formula  system  method  remark  result
amorphous indium gallium zinc oxide with an atomic ratio of In:Ga:Zn = 1:3:6  O atom (bonded to 1 In and 2 Ga at 1.82 to 2.13 Å), undefected host, quenched structure no. 4  HSE06 on r2SCAN geometries  such values missed their lab check; a learned potential made the glass  C_Q(¹⁷O) 5.01 MHz
reduced-density amorphous InGaZnO$_4$ (ρ = 5.53 g cm⁻³)  O atom (of a hydroxyl; neighbours In at 2.19 Å (which has 6 O), In at 2.20 Å (6 O); H at 0.965 Å; 0.97 Å from the defect) at interstitial H (charge +1; as a hydroxyl; nearest metals In at 2.7 Å, In at 2.7 Å, Ga at 2.9 Å, In at 3.6 Å and Ga at 4.0 Å)  HSE06 on r2SCAN geometries  such values missed their lab check; a learned potential made the glass; the sign means little, as η is near 1  C_Q(¹⁷O) -6.33 MHz; EFG asymmetry parameter η 0.90
amorphous indium gallium zinc oxide with an atomic ratio of In:Ga:Zn = 4:2:3  O atom (bonded to 1 In, 1 Ga and 2 Zn at 1.90 to 2.27 Å), undefected host, quenched structure no. 3  r²SCAN  such values missed their lab check; a learned potential made the glass  C_Q(¹⁷O) 1.75 MHz; EFG asymmetry parameter η 0.47
amorphous indium gallium zinc oxide with an atomic ratio of In:Ga:Zn = 4:1:1  O atom (bonded to 2 In and 2 Ga; 3.40 Å from the defect) at interstitial H (charge +1; as a hydroxyl; nearest metals In at 2.7 Å, Ga at 2.7 Å, In at 2.7 Å, In at 2.8 Å and In at 2.9 Å)  HSE06 on r2SCAN geometries  such values missed their lab check; a learned potential made the glass  C_Q(¹⁷O) 2.96 MHz
amorphous indium gallium zinc oxide with an atomic ratio of In:Ga:Zn = 3:1:2  O atom (bonded to 2 In and 1 Ga; 3.13 Å from the defect) at an O vacancy (charge 0; the missing O was bonded to 3 In; nearest metals In at 1.8 Å, In at 1.8 Å, In at 2.1 Å, Ga at 3.6 Å and Zn at 3.7 Å)  LAK on r2SCAN geometries  such values missed their lab check; a learned potential made the glass  C_Q(¹⁷O) 4.82 MHz
amorphous indium gallium zinc oxide with an atomic ratio of In:Ga:Zn = 3:2:1  O atom (bonded to 1 In, 1 Ga and 2 Zn; 3.16 Å from the defect) at interstitial H (charge +1; as a hydroxyl; nearest metals In at 2.5 Å, In at 2.7 Å, In at 2.7 Å, In at 2.9 Å and Ga at 2.9 Å)  r²SCAN  such values missed their lab check; a learned potential made the glass  C_Q(¹⁷O) -2.48 MHz; EFG asymmetry parameter η 0.52
amorphous In-Zn-O with In:Zn = 1:5  O atom (bonded to 3 In at 2.08 to 2.17 Å), undefected host, quenched structure no. 1  r²SCAN  such values missed their lab check; a learned potential made the glass  C_Q(¹⁷O) 3.40 MHz; EFG asymmetry parameter η 0.51
amorphous indium gallium zinc oxide with an atomic ratio of In:Ga:Zn = 5:1:6  O atom (bonded to 3 In and 1 Zn; to 3 In without the defect; 2.60 Å from the defect) at interstitial H (charge -1; as H on metal; nearest metals In at 1.9 Å, In at 2.0 Å, In at 2.2 Å, Zn at 2.9 Å and In at 3.5 Å)  HSE06 on r2SCAN geometries  such values missed their lab check; a learned potential made the glass; usually not the lowest form at this charge; includes a lasting rearrangement of the glass  C_Q(¹⁷O) 1.85 MHz
amorphous In-Ga-O with In:Ga = 2:1  O atom (bonded to 2 In and 2 Ga at 1.86 to 2.39 Å), undefected host, quenched structure no. 1  HSE06 on r2SCAN geometries  such values missed their lab check; a learned potential made the glass  C_Q(¹⁷O) 3.44 MHz
am-In$_2$O$_3$  O atom (bonded to 4 In; 3.17 Å from the defect) at interstitial H (charge +1; as a hydroxyl; nearest metals In at 2.6 Å, In at 2.8 Å, In at 2.9 Å, In at 3.2 Å and In at 3.3 Å)  r²SCAN  such values missed their lab check; a learned potential made the glass  C_Q(¹⁷O) 2.48 MHz; EFG asymmetry parameter η 0.33
amorphous In-Zn oxide (In:Zn = 1:1)  O atom (bonded to 3 In and 1 Zn; 3.63 Å from the defect) at an O vacancy (charge 0; the missing O was bonded to 4 In; nearest metals In at 1.7 Å, In at 2.2 Å, In at 2.3 Å, In at 2.6 Å and Zn at 3.1 Å)  r²SCAN  such values missed their lab check; a learned potential made the glass; includes a lasting rearrangement of the glass  C_Q(¹⁷O) 2.36 MHz; EFG asymmetry parameter η 0.58
am-Ga$_2$O$_3$  O atom (bonded to 4 Ga; 3.46 Å from the defect) at interstitial H (charge -1; as H on metal; nearest metals Ga at 1.6 Å, Ga at 2.5 Å, Ga at 2.6 Å, Ga at 2.8 Å and Ga at 3.7 Å)  HSE06 on r2SCAN geometries  such values missed their lab check; a learned potential made the glass; usually not the lowest form at this charge; includes a lasting rearrangement of the glass  C_Q(¹⁷O) 2.83 MHz
amorphous indium gallium zinc oxide with an atomic ratio of In:Ga:Zn = 2:2:1  O atom (bonded to 3 In and 1 Ga; to 2 In and 1 Ga without the defect; 3.18 Å from the defect) at interstitial H (charge -1; as H on metal; nearest metals Ga at 1.6 Å, In at 2.7 Å, Zn at 2.8 Å, In at 3.1 Å and Ga at 3.5 Å)  HSE06 on r2SCAN geometries  such values missed their lab check; a learned potential made the glass; usually not the lowest form at this charge; includes a lasting rearrangement of the glass  C_Q(¹⁷O) 3.82 MHz
amorphous Ga-Zn oxide (Ga:Zn = 1:1)  O atom (bonded to 1 Ga and 3 Zn; 2.92 Å from the defect) at an O vacancy holding one H (charge -1; as H on metal; the missing O was bonded to 1 Ga and 3 Zn; nearest metals Ga at 1.5 Å, Zn at 1.7 Å, Zn at 1.8 Å, Zn at 2.0 Å and Ga at 3.3 Å)  LAK on r2SCAN geometries  such values missed their lab check; a learned potential made the glass; metals trap two of the electrons, and in HSE06 such forms are almost never as stable as charge +1  C_Q(¹⁷O) 2.15 MHz
amorphous In-Ga-Zn oxide (In:Ga:Zn = 3:1:1)  O atom (bonded to 1 In, 1 Ga and 1 Zn; to 1 In and 2 Ga without the defect; 2.32 Å from the defect) at an O vacancy (charge +2; the missing O was bonded to 2 In, 1 Ga and 1 Zn; nearest metals Zn at 2.1 Å, In at 2.5 Å, In at 2.5 Å, Ga at 2.7 Å and In at 3.5 Å)  HSE06 on r2SCAN geometries  such values missed their lab check; a learned potential made the glass; includes a lasting rearrangement of the glass  C_Q(¹⁷O) 4.96 MHz
amorphous indium gallium zinc oxide with an atomic ratio of In:Ga:Zn = 10:1:1  O atom (bonded to 3 In and 1 Zn; 3.28 Å from the defect) at an O vacancy holding one H (charge +1; as H on metal; the missing O was bonded to 3 In; nearest metals In at 2.1 Å, In at 2.3 Å, In at 2.4 Å, In at 2.9 Å and Zn at 3.2 Å)  r²SCAN  such values missed their lab check; a learned potential made the glass  C_Q(¹⁷O) 3.16 MHz; EFG asymmetry parameter η 0.48
amorphous Ga-Zn-O with Ga:Zn = 1:5  O atom (bonded to 1 Ga and 2 Zn; 3.26 Å from the defect) at an O vacancy (charge 0; the missing O was bonded to 4 Zn; nearest metals Zn at 1.4 Å, Zn at 1.9 Å, Zn at 1.9 Å, Ga at 3.3 Å and Zn at 3.5 Å)  LAK on r2SCAN geometries  such values missed their lab check; a learned potential made the glass  C_Q(¹⁷O) 4.90 MHz
amorphous In-Zn oxide (In:Zn = 1:3)  O atom (bonded to 2 In and 3 Zn; 3.86 Å from the defect) at interstitial H (charge +1; as a hydroxyl; nearest metals Zn at 2.5 Å, In at 2.6 Å, Zn at 2.6 Å, Zn at 2.6 Å and Zn at 2.6 Å)  r²SCAN  such values missed their lab check; a learned potential made the glass  C_Q(¹⁷O) -1.78 MHz; EFG asymmetry parameter η 0.17
amorphous In-Ga-O with In:Ga = 3:1  O atom (bonded to 3 In and 1 Ga; to 2 In and 1 Ga without the defect; 3.61 Å from the defect) at interstitial H (charge +1; as a hydroxyl; nearest metals In at 2.7 Å, In at 2.8 Å, In at 2.8 Å, In at 3.0 Å and In at 3.0 Å)  LAK on r2SCAN geometries  such values missed their lab check; a learned potential made the glass; includes a lasting rearrangement of the glass  C_Q(¹⁷O) 3.67 MHz
amorphous In-Zn oxide (In:Zn = 5:1)  O atom (bonded to 4 In; 3.50 Å from the defect) at interstitial H (charge -1; as a hydroxyl; nearest metals In at 2.6 Å, In at 2.7 Å, In at 2.8 Å, In at 2.9 Å and In at 2.9 Å)  LAK on r2SCAN geometries  such values missed their lab check; a learned potential made the glass; it may ionize in a larger cell; metals trap two of the electrons, and in HSE06 such forms are almost never as stable as charge +1; includes a lasting rearrangement of the glass  C_Q(¹⁷O) -2.35 MHz
amorphous In-Zn-O with In:Zn = 1:2  O atom (bonded to 1 In and 3 Zn; 3.41 Å from the defect) at interstitial H (charge +1; as a hydroxyl; nearest metals Zn at 2.3 Å, In at 2.6 Å, In at 2.8 Å, In at 2.9 Å and Zn at 3.2 Å)  LAK on r2SCAN geometries  such values missed their lab check; a learned potential made the glass  C_Q(¹⁷O) -4.13 MHz
amorphous indium gallium zinc oxide with an atomic ratio of In:Ga:Zn = 1:3:2  O atom (bonded to 2 Ga and 1 Zn; 3.53 Å from the defect) at an O vacancy (charge +2; the missing O was bonded to 2 Ga and 1 Zn; nearest metals Ga at 2.3 Å, Zn at 2.7 Å, Ga at 3.2 Å, Ga at 3.4 Å and Zn at 3.5 Å)  LAK on r2SCAN geometries  such values missed their lab check; a learned potential made the glass  C_Q(¹⁷O) 4.83 MHz
amorphous indium gallium zinc oxide with an atomic ratio of In:Ga:Zn = 5:1:3  O atom (neighbours Ga at 1.86 Å (which has 4 O), Zn at 1.93 Å (4 O), In at 2.03 Å (6 O); 3.53 Å from the defect) at interstitial H (charge -1; as H on metal; nearest metals Zn at 1.7 Å, Ga at 1.7 Å, Zn at 2.8 Å, Zn at 2.9 Å and Ga at 3.1 Å)  r²SCAN  such values missed their lab check; a learned potential made the glass; usually not the lowest form at this charge; includes a lasting rearrangement of the glass  C_Q(¹⁷O) 5.18 MHz; EFG asymmetry parameter η 0.39
amorphous indium gallium zinc oxide with an atomic ratio of In:Ga:Zn = 2:3:1  O atom (bonded to 3 Ga; 3.74 Å from the defect) at an O vacancy holding two H (charge 0; as two H on metals; the missing O was bonded to 2 In, 1 Ga and 1 Zn; nearest metals In at 1.8 Å, Ga at 2.1 Å, Zn at 2.4 Å, In at 2.4 Å and In at 3.4 Å)  r²SCAN  such values missed their lab check; a learned potential made the glass  C_Q(¹⁷O) 5.40 MHz; EFG asymmetry parameter η 0.10